When amorphous Ta52Ba30Te18 oxide is calculated with r²SCAN (remark: a learned potential made the glass), the static dielectric constant is 15.4. We ran r²SCAN on amorphous Si78Na22 oxide (remark: a learned potential made the glass) and found that its static dielectric constant is 4.62. When amorphous Si73N27 at 2.443 g/cm³ is calculated with r²SCAN (remark: a learned potential made the glass), the static dielectric constant is 12.8. We ran r²SCAN on amorphous Sb35As10Ge10Se45 (remark: a learned potential made the glass) and found that its static dielectric constant is 23.5. We ran r²SCAN on amorphous B16.7Si13.1Y9.9O48.2N12 (remark: a learned potential made the glass) and found that its static dielectric constant is 8.14. We ran r²SCAN on amorphous aluminum silicon hafnium oxide (Al0.73Si0.17Hf0.1O1.635) (remark: a learned potential made the glass) and found that its static dielectric constant is 8.45. When amorphous (Ti0.67Si0.33)O2 is calculated with r²SCAN (remark: a learned potential made the glass), the static dielectric constant is 14.5. When amorphous titanium lead niobium oxide (Ti0.51Pb0.4Nb0.09O1.645) is calculated with r²SCAN (remark: a learned potential made the glass), the static dielectric constant is 26.5. We ran r²SCAN on amorphous Se-Si (6 at.% Si, balance Se) (remark: a learned potential made the glass) and found that its static dielectric constant is 7.95. We ran r²SCAN on amorphous SiB0.769C1.731N0.346 (density 2.850 g/cm³) (remark: a learned potential made the glass) and found that its static dielectric constant is 14.4. When amorphous Ga3Ge2Se5 is calculated with r²SCAN (remark: a learned potential made the glass), the static dielectric constant is 16.1. When amorphous zinc tungsten tin indium oxide (Zn0.6W0.2Sn0.11In0.09O1.555) is calculated with r²SCAN (remark: a learned potential made the glass), the static dielectric constant is 13.3. We ran r²SCAN on amorphous zirconium titanium lead oxide (Zr0.5Ti0.28Pb0.22O1.78) (remark: a learned potential made the glass) and found that its static dielectric constant is 24.5. We ran r²SCAN on amorphous Zn56Si30Sn14 oxide (remark: a learned potential made the glass) and found that its static dielectric constant is 10.1. When amorphous lanthanum zirconium niobium oxide (La0.5Zr0.26Nb0.24O1.87) is calculated with r²SCAN (remark: a learned potential made the glass), the static dielectric constant is 22.6. We ran r²SCAN on amorphous magnesium silicon aluminum oxide (Mg0.38Si0.32Al0.3O1.47) (remark: a learned potential made the glass) and found that its static dielectric constant is 7.56. We ran r²SCAN on amorphous Ti71Pb29 oxide (remark: a learned potential made the glass) and found that its static dielectric constant is 28.6. When amorphous Se-Te-Ge (41 at.% Te and 9 at.% Ge, balance Se) is calculated with r²SCAN (remark: a learned potential made the glass), the static dielectric constant is 21.4. When amorphous Si26.1B9.5Al5.8O25.2N33.4 is calculated with r²SCAN (remark: a learned potential made the glass), the static dielectric constant is 6.27. When amorphous Hf28.2Sc12.1O29.8N29.8 is calculated with r²SCAN (remark: a learned potential made the glass), the static dielectric constant is 23.7. We ran r²SCAN on amorphous Zn54Ge30W10Ga6 oxide (remark: a learned potential made the glass) and found that its static dielectric constant is 10.9. When amorphous silicon boron sodium oxide (Si0.56B0.27Na0.17O1.61) is calculated with r²SCAN (remark: a learned potential made the glass), the static dielectric constant is 4.38. We ran r²SCAN on amorphous Si15.5Y10.8Al8.5B3.9O52.1N9.2 (remark: a learned potential made the glass) and found that its static dielectric constant is 9.51. We ran r²SCAN on amorphous Se-Sb-Te (40 at.% Sb and 5 at.% Te, balance Se) (remark: a learned potential made the glass) and found that its static dielectric constant is 29.8.